DFT results

Compound & Case & Functional & Remark & Result \\
\hline
tungsten diffusing through bulk ruthenium & - & r2SCAN & this method missed its lab check & energy penalty for substitutional occupancy by W relative to its most stable state there 0.00 eV; ΔE(W_Ru–V_Ru) vs. the lowest-energy W configuration there 2.81 eV \\
W diffusion along the Σ11 (332)[1-10] symmetric tilt grain boundary in bcc Mo & - & r2SCAN & this method missed its lab check & energy penalty for substitutional occupancy by W relative to its most stable state there 0.00 eV; ΔE(W_Mo–V_Mo) vs. the lowest-energy W configuration there 1.79 eV; E(W interstitial or interstitialcy) − E(most stable W state there) 2.33 eV \\
W diffusion along the coincidence interface of Ru(0001) with two sheets of graphene & 13 surface cells on 16 of graphene, rotated 13.9°, with graphene strained by -1% and -1% & r2SCAN+rVV10 & the same calculation in r2SCAN missed its lab check; an idealized interface & energy penalty for substitutional occupancy by W relative to its most stable state there 0.00 eV; ΔE(W_Ru–V_Ru) vs. the lowest-energy W configuration there 1.19 eV \\